At the DFT-LDA level, FeB-type GeZr (remark: doubtful) shows a density of states within about 0.2 eV of the Fermi level of 0.207 states/eV per atom.

At the WC level, a (10-11)-oriented surface of Al (R-3m, #166) (17.5 Å thin film) shows a density of states within about 0.2 eV of the Fermi level of 0.269 states/eV per atom.

According to DFT (PBE), a (100)-oriented surface of Fe5Ni (Cmmm, #65) (6.0 Å thin film) has a density of states within about 0.2 eV of the Fermi level of 1.033 states/eV per atom, a spin polarisation near the Fermi level of -60.66 % and a largest spin moment on one atom of 2.837 μB.

According to DFT (PBEsol), the (100) surface of Hf2Al3 (Fdd2) (7.1 Å film) has a density of states within about 0.2 eV of the Fermi level of 0.839 states/eV per atom.

According to DFT-LDA, the (0001) surface of Ni3Sn (P63/mmc) (10.5 Å film) (remark: doubtful) has a density of states within about 0.2 eV of the Fermi level of 0.833 states/eV per atom.

According to DFT (PBE), a (110)-oriented surface of GeSiTi (F222, #22) (8.5 Å thin film) has a density of states within about 0.2 eV of the Fermi level of 0.574 states/eV per atom.

According to WC+SOC, the (100) surface of FeB-type YPt (Pnma) (10.4 Å film) has a density of states within about 0.2 eV of the Fermi level of 0.647 states/eV per atom.

According to DFT (PBE), the (100) surface of Au3In (Pmmn) (7.1 Å film) has a density of states within about 0.2 eV of the Fermi level of 0.389 states/eV per atom.

According to DFT-LDA, a sheet of Sb3GaSe4Te2 (Cm) (2 layers) has a density of states within about 0.2 eV of the Fermi level of 0.100 states/eV per atom.

According to DFT (PBEsol), the (11-20) surface of PtCoO2 (R-3m) (4.2 Å film) has a density of states within about 0.2 eV of the Fermi level of 0.853 states/eV per atom.

At the WC level, the (001) surface of rock-salt HfN (Fm-3m) (11.3 Å film) shows a density of states within about 0.2 eV of the Fermi level of 0.320 states/eV per atom.

According to rev-vdW-DF2, a (100)-oriented surface of ordered W0.5Mo0.5 (Cmmm, #65) (9.5 Å thin film) has a density of states within about 0.2 eV of the Fermi level of 1.028 states/eV per atom.

At the DFT-LDA level, a two-dimensional structure of MoS4Ta (Pmmn, #59) (2 layers thick) shows a density of states within about 0.2 eV of the Fermi level of 0.446 states/eV per atom.

According to DFT (PBEsol), a (11-20)-oriented surface of RuTa (R-3m, #166) (8.7 Å thin film) has a density of states within about 0.2 eV of the Fermi level of 1.069 states/eV per atom.

At the DFT-LDA level, BiIn (P4/nmm, #129) shows a density of states within about 0.2 eV of the Fermi level of 0.263 states/eV per atom.

According to r2SCAN meta-GGA, a sheet of NbWSe4 (C2/m) (1 layer) has a density of states within about 0.2 eV of the Fermi level of 0.529 states/eV per atom.

According to DFT (PBEsol), a (100)-oriented surface of alpha-C2La (7.8 Å thin film) has a density of states within about 0.2 eV of the Fermi level of 0.343 states/eV per atom.

According to DFT (PBEsol), L12 Fe3Pd (Pm-3m) has a density of states within about 0.2 eV of the Fermi level of 1.159 states/eV per atom, a mean Fermi velocity of 3.038 10⁵ m/s, a spin polarisation near the Fermi level of -72.69 % and a largest spin moment on one atom of 2.728 μB.

According to DFT (PBE), a (0001)-oriented surface of Mg (R-3m, #166) (5.2 Å thin film) (remark: doubtful) has a density of states within about 0.2 eV of the Fermi level of 0.566 states/eV per atom.

According to DFT (PBE), Ge2Pt3 (Cmcm, #63) has a density of states within about 0.2 eV of the Fermi level of 0.422 states/eV per atom.

At the r2SCAN meta-GGA level, a (11-20)-oriented surface of AuPd (R-3m, #166) (5.6 Å thin film) (remark: doubtful) shows a density of states within about 0.2 eV of the Fermi level of 0.932 states/eV per atom.

At the DFT (PBEsol) level, a (11-20)-oriented surface of L11 CuNi (7.4 Å thin film) shows a density of states within about 0.2 eV of the Fermi level of 0.998 states/eV per atom.

At the rev-vdW-DF2 level, Ti2CN (P4/mmm) shows a density of states within about 0.2 eV of the Fermi level of 0.323 states/eV per atom and a mean Fermi velocity of 5.859 10⁵ m/s.

According to DFT (PBEsol), a (111)-oriented surface of L12 Co3Nb (Pm-3m, #221) (8.3 Å thin film) has a density of states within about 0.2 eV of the Fermi level of 1.610 states/eV per atom.